scalar-relativistic ωB97M-V gives an isolated W⁰–Pt⁰ atom pair (lowest electronic state found, classical scattering, repulsive part of the potential, vs. center-of-mass energy) (remark: not checked against measurements) a momentum-transfer cross section (at 100 eV) of 5.25 Å², a momentum-transfer cross section (at 300 eV) of 3.60 Å², a momentum-transfer cross section (at 1000 eV) of 2.19 Å² and a momentum-transfer cross section (at 3000 eV) of 1.30 Å².
transition-state theory on PBEsol with r2SCAN+rVV10's prefactor gives an isolated platinum atom adsorbed on the graphene basal plane (remark: the same calculation in r2SCAN+rVV10 missed its lab check on barriers) a rate per path of hopping in the easiest direction (25 °C) of 4.2e+09 s⁻¹, a rate per path of hopping in the easiest direction (100 °C) of 1.4e+10 s⁻¹ and a rate per path of hopping in the easiest direction (250 °C) of 6e+10 s⁻¹.
PBE0-D3(BJ) predicts that the gas-phase reaction Al(C2H5)2(hfac) → AlH(C2H5)(hfac) + C2H4 (hfac: hexafluoroacetylacetonate) (remark: the same calculation in ωB97M-V missed its lab check on main-group barriers) has an activation enthalpy at 298 K (one step) of 208.9 kJ/mol and an activation entropy at 298 K and 1 bar (one step) of -5 J/(mol K).
r2SCAN+rVV10//rev-vdW-DF2 gives CH4 on Si-terminated NiSi2(111) (remark: the same calculation in rev-vdW-DF2 missed its lab check on binding energies) a harmonic free energy of adsorption at 10 Pa (200 °C) of 0.65 eV, a harmonic free energy of adsorption at 10 Pa (300 °C) of 0.80 eV and a harmonic free energy of adsorption at 10 Pa (400 °C) of 0.94 eV.
harmonic transition-state theory on rev-vdW-DF2 predicts that the reaction Ti(N(CH3)2)4* → Ti(N(CH3)2)3* + N(CH3)2* on Si-terminated C54-TiSi2(111) precovered with 8.8 Cl per nm² (surface cell area 1.82 nm²) (remark: this method missed its lab check on clean surfaces' barriers; the surface itself rearranges; an adsorbed state may be short-lived; only a state on top of the layer, and a chemisorbed one may have been missed; the layer rearranges into a higher form than its reference, and a lower one may exist; may include a further rebuilding of the surface; only an estimate, as no saddle converged; may be too fast, as any rise to the separated fragments isn't counted) has a log10 of the forward rate constant in s⁻¹ (200 °C) of 0.1, a log10 of the forward rate constant in s⁻¹ (300 °C) of 1.6 and a log10 of the forward rate constant in s⁻¹ (400 °C) of 2.7.
r²SCAN gives an O atom (bonded to 2 In and 2 Zn; 3.07 Å from the defect) at an O vacancy holding one H (charge -1; as H on metal; the missing O was bonded to 2 In, 1 Ga and 1 Zn; nearest metals Zn at 1.9 Å, Ga at 2.0 Å, In at 2.1 Å, In at 2.4 Å and Ga at 3.4 Å) in a-In–Ga–Zn–O with cation ratio In:Ga:Zn = 3:1:2 (remark: not checked against measurements; a learned potential made the glass; it may ionize in a larger cell; metals trap two of the electrons, and in HSE06 such forms are almost never as stable as charge +1; without the cell's charged background, about 0.2 eV higher per unit of positive charge; with the core hole its sign may differ) an initial-state O 1s binding-energy shift (relative to its element's mean in the defect-free film) of 0.58 eV and an initial-state O 1s binding-energy shift (relative to the same atom without the defect) of 0.10 eV.
r2SCAN with HSE06 band edges predicts that a Li_Si center in 4H-silicon carbide (2a site, 4-fold coordinated by C, average neighbour distance 1.88 Å, with elemental reservoirs) (remark: not checked against measurements) has a formation energy with Fermi level in mid gap of 5.20 eV and a most stable charge with Fermi level in mid gap of -1 e.
LDA gives Hf0.5Zr0.5O2 (Pca2₁) doped with Ce at 6.25% of the cation sublattice ((111) film biaxially strained by +1%, one Hf15Zr15Ce2O64 SQS, P reversal in 32 f.u., lowest path found, path unconstrained) (remark: not checked against measurements; its saddle is one of uniform reversal) a switching barrier of 37.4 meV per formula unit.